Computed values

β-Si3N4(0001) with 6.0 OH and 6.0 NH per nm², reaction O-[C3H9Si]* + HfCl4 → O-HfCl3* + [C3H9Si]Cl at a full inhibitor layer of (dimethylamino)trimethylsilane (bound by SiMe3(NMe2) + H* → SiC3H9* + C2H7N; 2.0 per nm²), 1.50 nm² cell, gas at 10 Pa by transition-state theory on rev-vdW-DF2//r2SCAN+rVV10 (remark: not checked against measurements; the slab has a lower form; with estimated vibrations) → log10 of the net turnover frequency in s⁻¹ at 150 °C, neglecting competing reactions -22.3, log10 of the net turnover frequency in s⁻¹ at 250 °C, neglecting competing reactions -18.3, log10 of the net turnover frequency in s⁻¹ at 350 °C, neglecting competing reactions -15.5
surface-methylated a-SiO2 mimicking SiOCH (per nm²: 2.8 Si-CH3, 1.4 OH) with O-MoO2Br* grafted by reaction of MoO2Br2 at O-H* (byproduct HBr), reaction MoO2Br* + H2 → MoHO2* + HBr, 1.45 nm² supercell, gas pressure 10 Pa by transition-state theory on rev-vdW-DF2//r2SCAN+rVV10 (remark: not checked against measurements; one patch of a glass that a learned potential made; the slab may have a lower form) → log10 of the net turnover frequency in s⁻¹ at 150 °C, neglecting competing reactions -14.7, log10 of the net turnover frequency in s⁻¹ at 250 °C, neglecting competing reactions -11.4, log10 of the net turnover frequency in s⁻¹ at 350 °C, neglecting competing reactions -9.1, log10 of the net turnover frequency in s⁻¹ at 450 °C, neglecting competing reactions -7.5
clean (110) facet of W, reaction [S]* + Mo(NMe2)4 → NMe2* + [S]Mo(NMe2)3* (Mo(NMe2)4 = tetrakis(dimethylamido)molybdenum) at a full inhibitor layer of butanethiol (bound by BuSH → C4H9* + S* + ½ H2; 2.7 per nm²), less one molecule per cell,, 1.48 nm² supercell, gas pressure 10 Pa by transition-state theory on r2SCAN+rVV10 (remark: not checked against measurements; from a constrained structure, not a true saddle; the product can fall back, so it assumes a further step that takes 1 s; the top may be a constrained point on the way into the layer; with estimated vibrations) → log10 of the net turnover frequency in s⁻¹ at 150 °C, neglecting competing reactions -5.7, log10 of the net turnover frequency in s⁻¹ at 250 °C, neglecting competing reactions -8.0, log10 of the net turnover frequency in s⁻¹ at 350 °C, neglecting competing reactions -9.6
clean (0001) facet of Ru, reaction Ru(tmm)(CO)3 → C7H5O3Ru* + H* (by C-H scission; Ru(tmm)(CO)3 = tricarbonyl(trimethylenemethane)ruthenium) at a full inhibitor layer of acetylacetone (enol) (bound by Hacac → C5H7O2* + ½ H2; 2.5 per nm²), less one molecule per cell,, 1.57 nm² supercell, gas pressure 10 Pa by transition-state theory on optB88-vdW//r2SCAN+rVV10 (remark: not checked against measurements; from a constrained structure, not a true saddle; the rate leaves out the wait in a deeper state, so may be far too fast; the top may be a constrained point on the way into the layer; with estimated vibrations) → log10 of the net turnover frequency in s⁻¹ at 150 °C, neglecting competing reactions 4.1, log10 of the net turnover frequency in s⁻¹ at 250 °C, neglecting competing reactions 3.7, log10 of the net turnover frequency in s⁻¹ at 350 °C, neglecting competing reactions 3.1
a-HfO2 with an OH site density of 6.7 sites/nm², reaction [C4H9S]* + Hf(NEtMe)4 → NEtMe* + [C4H9S]Hf(NEtMe)3 (Hf(NEtMe)4 = tetrakis(ethylmethylamido)hafnium) at a full inhibitor layer of butanethiol (bound by BuSH + OH* → C4H9S* + H2O; 3.3 per nm²), less one molecule per cell,, 1.19 nm² supercell, gas pressure 10 Pa by transition-state theory on r2SCAN+rVV10 (remark: not checked against measurements; an unconfirmed saddle; one patch of a glass that a learned potential made; the separated products may be too high; with estimated vibrations) → log10 of the net turnover frequency in s⁻¹ at 150 °C, neglecting competing reactions -13.9, log10 of the net turnover frequency in s⁻¹ at 250 °C, neglecting competing reactions -10.9, log10 of the net turnover frequency in s⁻¹ at 350 °C, neglecting competing reactions -9.3
a-Al2O3 with an OH site density of 7.2 sites/nm², reaction CF3C2H4SH → C3H4F3S* + H* (by S-H scission), 1.11 nm² supercell, gas pressure 10 Pa by transition-state theory on rev-vdW-DF2//r2SCAN+rVV10 (remark: this method missed its lab check on sticking probabilities; a lower path may exist; one patch of a glass that a learned potential made; the product can fall back, so it assumes a further step that takes 1 s; the slab has a lower form; with estimated vibrations) → log10 of the net turnover frequency in s⁻¹ at 150 °C, neglecting competing reactions -10.1, log10 of the net turnover frequency in s⁻¹ at 250 °C, neglecting competing reactions -11.0, log10 of the net turnover frequency in s⁻¹ at 350 °C, neglecting competing reactions -11.6, log10 of the net turnover frequency in s⁻¹ at 450 °C, neglecting competing reactions -12.1